crystal  space group  system  functional  remark  result
Cu2CdGeS2Se2  Fmm2  -  r²SCAN  without LO-TO splitting  highest-frequency Γ mode without LO–TO splitting 340 cm⁻¹
SrYGa  P4/nmm  -  GGA-PBEsol  without LO-TO splitting  highest-frequency Γ mode without LO–TO splitting 166 cm⁻¹
Ga₄Ca  I4/mmm, No. 139  -  r²SCAN  -  formation enthalpy -0.42 eV atom⁻¹
Sn₂NiBaGe  I4mm, No. 107  -  MACE-MPA-0 (machine-learned potential)  -  shear modulus (VRH average) 29.70 GPa; E_VRH 76.31 GPa; elastic constant C11 100.2 GPa; elastic constant C12 37.20 GPa; elastic constant C13 39.94 GPa; elastic constant C33 97.10 GPa
ScCoIr2B2  Cccm  -  HSE  -  near-Fermi-level density of states (DOS, window half-width ≈ 0.4 eV) 0.237 states/eV per atom; shear modulus (VRH average) 129.9 GPa; E_VRH 335.2 GPa; max. Γ phonon freq. (computed cell) 880.8 cm⁻¹; Poisson's ratio ν_H in the Hill approximation 0.290; polycrystalline longitudinal sound velocity 6.088 km/s
Al₃RuTi₂  P3m1, No. 156  -  GGA-PBEsol  -  near-Fermi-level density of states (DOS, window half-width ≈ 0.2 eV) 0.951 states/eV per atom; unscreened plasma energy averaged over polarisation directions 3.673 eV; in-plane Drude plasma frequency 4.218 eV; c-axis Drude plasma frequency 2.212 eV; directionally averaged resistivity–mean free path product 11.56 10⁻¹⁶ Ω m²; product of resistivity and electron mean free path in the ab plane 9.687 10⁻¹⁶ Ω m²
MgSO₄  Cmcm, No. 63  under 5 GPa pressure  r²SCAN  -  Debye temperature Θ_D from the average sound velocity 693.9 K
SnZrCl6  R-3  +1.6% uniaxial strain along [0001]  GGA-PBEsol  -  strain energy E_s 0.458 meV atom⁻¹; uniaxial normal stress (compression negative) 0.335 GPa